First-principles data

| compound | functional | remark | shortest distance to an Ta atom at the most stable adsorption site [Å] | vertical adatom height in the most favourable adsorption site, referenced to the clean surface's outermost atom [Å] | QTAIM (Bader) charge at the minimum-energy site [e] | abs(μ_spin) on the adatom (Hirshfeld, lowest site) [μB] |
|---|---|---|---|---|---|---|
| single Co adatom on Ta(110) with 0.25 ML Mg substituted into the top layer | r²SCAN+rVV10 | functionals disagree on its spin; the added element's arrangement is assumed | 2.44 | 1.07 | -0.87 | 1.45 |